Calculated properties

S [P$\bar{1}$], at 1 gigapascals; rev-vdW-DF2; calculated smallest direct gap: 1.977 eV
Bi$_3$Se$_3$O$_2$ [I4/mmm]; HSE06+D3(BJ); calculated smallest direct gap: 0.907 eV
LaNa$_2$BiS$_4$ [P$\bar{1}$], -2% uniaxial deformation along [001]; r2SCAN meta-GGA; volume: 24.3 Å³/atom
TaNbNiAl$_5$ [Pmm2]; DFT-LDA; density of states within about 0.2 eV of the Fermi level: 0.632 states/eV per atom
LiKSO4 [I-4], on the lattice of LiAgSO4; B1WC; calculated smallest direct gap: 7.767 eV
VNbFe4 [F-43m]; PBEsol+DMFT; largest lasting moment of a d shell in the paramagnet: 0.848 μB; largest instantaneous moment of a d shell: 2.091 μB; mass enhancement of the quasiparticles: 2.085
MgAl$_2$Se$_2$Te$_2$ [C2]; SCAN; formation energy: -0.88 eV/atom
In$_2$Ga$_2$Al$_3$As$_7$ [R3m]; r2SCAN meta-GGA; electron effective mass: 0.07 m_e
scheelite LuNbO$_4$ [I4$_1$/a], biaxial ε$_∥$ = +0.8%, (001) plane; DFT (PBEsol); calculated band gap: 3.74 eV
PdFe6 [C2/m]; r2SCAN meta-GGA; magnetic moment: 2.45 μB/atom
matlockite-type BaFCl [P4/nmm]; PBEsol+D3; lowest optical phonon at the zone centre (negative if imaginary): 79.76 cm⁻¹
IrPd7 [Fm-3m]; GFN1-xTB (tight binding) (remark: without LO-TO splitting); highest zone-center phonon: 200 cm-1